Formula  Symmetry  Case  Method  Remark  Result
rocksalt HgS  -  P = 6 GPa  PBE  -  density of states within about 0.2 eV of the Fermi level 0.417 states/eV per atom; mean Fermi velocity 5.559 10⁵ m/s
Tl<sub>2</sub>NiAlF<sub>7</sub>  #74  -  PBE+U  -  lattice constant a 7.672 Å; lattice constant b 10.51 Å; lattice constant c 8.214 Å
ordered K<sub>0.5</sub>Li<sub>0.5</sub>TaO<sub>3</sub>  #155  P = 1.5 GPa  HSE06@PBE  -  calculated smallest direct gap 4.438 eV
ordered MgS<sub>0.5</sub>Se<sub>0.5</sub>  #156  -  HSE06@PBE  -  calculated smallest direct gap 3.674 eV
NbW2Mo2  Cm  +3.6% biaxial strain in the (001) plane  PET-MAD-S 1.6 (machine-learned potential)  -  energy relative to the unstrained cell 44.51 meV/atom; mean in-plane stress, positive in tension 12.08 GPa
Ru<sub>3</sub>NiGeSi<sub>3</sub>  #6  -  PW91  -  volume 13.9 Å³/atom
Ag<sub>2</sub>CuSn  #25  -  PET-OMAD-S (machine-learned potential)  -  shear modulus (Hill average) 32.43 GPa; Young's modulus (Hill average) 87.93 GPa; Poisson's ratio (Hill average) 0.356; longitudinal speed of sound in a polycrystal 3.832 km/s; transverse speed of sound in a polycrystal 1.813 km/s; elastic Debye temperature 237.4 K
Ag<sub>4</sub>AsH  #166  at the lattice parameters of Ag<sub>4</sub>AsF  LDA  -  density of states within about 0.2 eV of the Fermi level 0.382 states/eV per atom
SrZrO<sub>3</sub>  #63  -  HSE06@PBE  -  calculated band gap 5.37 eV
BePtSe₃  Cmcm  pressurized to 4 GPa  PBE+rVV10L  -  calculated band gap 0.00 eV
ordered In<sub>0.5</sub>Ga<sub>0.5</sub>Se<sub>0.75</sub>Te<sub>0.25</sub>  -  isolated sheet, isotropic in-plane strain of +1.5%  WC  doubtful  electron affinity 4.11 eV
In3GaSe4  Cmmm  -  r2SCAN  -  lowest optical phonon at the zone centre (negative if imaginary) 28.60 cm⁻¹